Computed values

otherwise clean Ge(001)-2×1 in which one Ga atom replaces the first atom's dimer partner, reaction Cl* + H* → HCl(g) (recombinative desorption) at neighbouring atoms of two dimers in one row (Ge-Cl and Ge-H), 2.56 nm² cell / rev-vdW-DF2//r2SCAN+rVV10 (remark: r2SCAN+rVV10 missed its lab check on barriers; the saddle may be that of another motion) / activation energy: 1.55 eV / Ea,rev (from adsorbed products): 0.08 eV
F-covered α-quartz SiO₂(0001) at 9.7 F nm⁻², etch step (*O)2SiF2 + CF3(g) → (*O)SiF2(CF3) + *O• (CF3• breaking the Si-O back bond, from the Si side), 1.44 nm² cell / r2SCAN+rVV10 (remark: this method missed its lab check on barriers; semilocal DFT tends to lower or remove radicals' barriers) / activation barrier relative to the adsorbed state: 2.77 eV / energy of the TS referenced to the separated reactants: 2.56 eV / reverse reaction barrier: 0.13 eV / highest overall barrier between any state and a later state on the energy profile: 2.77 eV
bare rutile TiO2(110), reaction H2S → SH* + H* (dissociative adsorption), 1.15 nm² cell / ωB97M-V//r2SCAN+rVV10 (remark: r2SCAN+rVV10 missed its lab check on barriers; sensitive to the slab's thickness) / activation barrier relative to the adsorbed state: 0.29 eV / apparent barrier referenced to separated reactants: -0.49 eV / Ea,rev: 0.51 eV
otherwise clean Si₀.₅Ge₀.₅(001)-(2×1) coherently strained to Si (−2.0% strain), reaction GaCH3* → Ga* + CH3* (decomposition of an adsorbed fragment; the group's CH3 moves to a surface Ge atom that is two bonds from its site) bridging the two atoms of one dimer (Si and Si), 2.36 nm² cell / HSE06-D3(BJ)//r2SCAN+rVV10 (remark: r2SCAN+rVV10 missed its lab check on barriers; one random arrangement of the alloy; the surface rearranged as it relaxed) / Ea from the start of the path: 1.06 eV / Ea,rev: 1.61 eV
β-Si₃N₄(0001) with 6.0 × 10^14 cm⁻² NH₂ and 6.0 × 10^14 cm⁻² NH, etch step (*N)2(*NH)SiF + HF(g) + H2O(g) → (*N)(*NH)SiF2 + *NH + H2O(g) (HF breaking the Si-N back bond (to *N), with H2O as the proton's relay), 1.50 nm² cell / rev-vdW-DF2//r2SCAN+rVV10 (remark: r2SCAN+rVV10 missed its lab check on barriers; a barrierless path may exist; a higher saddle may lie on the way; the saddle covers only a later part of the step) / activation barrier relative to the adsorbed state: 1.27 eV / energy of the TS referenced to the separated reactants: -0.02 eV
amorphous InGaZnO4 with 6.9 OH per nm², reaction O-H* + O-TiCl3* → (O)2TiCl2* + HCl (later ligand exchange; following O-H* + TiCl4 → O-TiCl3* + HCl; the grafted Ti is bonded to one O and one OH of the surface), 1.16 nm² cell / HSE06-D3(BJ)//r2SCAN+rVV10 (remark: r2SCAN+rVV10 missed its lab check on barriers; one patch of a glass that a learned potential made) / activation energy: 0.58 eV / activation barrier for the reverse reaction, starting from the adsorbed products: 0.23 eV / largest energy rise from any state to any later state along the reaction coordinate, including product desorption: 0.77 eV
Si(100)-(2×1), with one H on each dimer atom, reaction Si-H* + FeCp2 → Si-Fe(C5H5)* + CpH (ligand exchange on a hydrogen-ended surface), 1.18 nm² cell / rev-vdW-DF2//r2SCAN+rVV10 (remark: not checked against measurements; a spin crossing wasn't calculated) / activation barrier relative to the adsorbed state: 1.95 eV / apparent barrier referenced to separated reactants: 1.44 eV / barrier for the back reaction out of an intermediate: 0.17 eV
otherwise unpassivated InAs(110) surface, reaction AsH2C(CH3)3(g) + Cl* → AsHC(CH3)3* + HCl(g) (exchange with a surface group; the molecule's H atom bonds to the surface group's Cl atom, and the rest of the molecule stays on the surface) at a surface In atom, a neighbouring As bears H, 1.57 nm² cell / r2SCAN+rVV10 (remark: not checked against measurements; a lower path may exist; no saddle was found; the barrier may be largely the molecule's release from another site) / activation barrier relative to the adsorbed state: 1.81 eV